AgZn2InS4 (I-4) | DFT (r2SCAN) | formation energy -0.77 eV per atom
strontium neodymium oxide SrNd2O4 (Fd-3m) | DFT (r2SCAN) | formation energy -3.40 eV per atom
FeTi2O5 (Cmcm) | r²SCAN+U | formation energy -2.86 eV per atom
lead praseodymium sulfide PbPr2S4 (I-42d) | r²SCAN+rVV10 | formation energy -1.90 eV per atom
zinc indium tin oxide ZnIn2SnO6 (Ibca) | r²SCANh | formation energy -1.79 eV per atom
1T-ZrSe2 (P-3m1) | r²SCAN+D4 | formation energy -1.58 eV per atom
rubidium magnesium sulfide Rb2Mg2S3 (C2/m) | hybrid DFT (HSE06) | formation energy -1.45 eV per atom
barium indium selenide Ba2In2Se5 (Pbca) | r²SCAN+rVV10 | formation energy -1.52 eV per atom
kusachiite (Bi2CuO4) | DFT (r2SCAN) | formation energy -1.16 eV per atom
TiCo5 intermetallic (Cmmm) | DFT (r2SCAN) | formation energy -0.10 eV per atom
SrAg intermetallic (Pnma) | DFT (r2SCAN) | formation energy -0.29 eV per atom
strontium iridium boride SrIr4B4 (P42/n) | DFT (r2SCAN) | formation energy -0.53 eV per atom
AgMg2AlS4 (Pmn21) | r²SCAN+rVV10 | formation energy -1.28 eV per atom
Heusler Cu2MnSn | DFT (r2SCAN) | formation energy 0.01 eV per atom
indium aluminum phosphide In3AlP4 (I-42m) | r²SCAN+rVV10 | formation energy -0.45 eV per atom
AgIn3As2Te2 (P-4m2) | DFT (r2SCAN) | formation energy -0.37 eV per atom
Ce3Pd5Si (Imma) | DFT (r2SCAN) | formation energy -0.87 eV per atom
calcium aluminum oxide Ca3Al2O6 (R-3) | DFT (r2SCAN) | formation energy -3.24 eV per atom [measured: Ca3Al2O6 (Pa-3): formation enthalpy = -3561 kJ/mol (298 K)]
Li4Pd3Cu2 intermetallic (P-1) | DFT (r2SCAN) | formation energy -0.28 eV per atom
La4O4Se2S (Amm2) | DFT (r2SCAN) | formation energy -3.13 eV per atom
PtAu2Sn4 intermetallic (R-3m) | r²SCAN+rVV10 | formation energy -0.22 eV per atom
Nb2Ni3Ga intermetallic (P63/mmc) | DFT (r2SCAN) | formation energy -0.33 eV per atom
thallium mercury telluride Tl2Hg3Te4 (C2/c) | r²SCAN+rVV10 | formation energy -0.24 eV per atom
K3Nb3O6(BO3)2 (P31m) | DFT (r2SCAN) | formation energy -2.75 eV per atom
SrCu(SeO3)2 (C2/c) | r²SCAN+U | formation energy -1.52 eV per atom
Sr3ZnIn intermetallic (P21/m) | DFT (r2SCAN) | formation energy -0.27 eV per atom
GeSeS (P21/c) | r²SCAN+rVV10 | formation energy -0.34 eV per atom
Ca2(O2)Cl2 (C2/m) | DFT (r2SCAN) | formation energy -2.36 eV per atom
purple plague (AuAl2) (Fm-3m) | revTPSS | formation energy -0.34 eV per atom [measured: formation enthalpy = -30.2 kcal/mol, or -0.437 eV/atom (298 K)]
Sr3Zr2O7 (I4/mmm) | r²SCANh | formation energy -3.47 eV per atom
sodium vanadium oxide NaV3O7 (Pmmn) | hybrid DFT (HSE06) | formation energy -2.50 eV per atom
Al4Se3S (P63mc) | r²SCAN+rVV10 | formation energy -0.86 eV per atom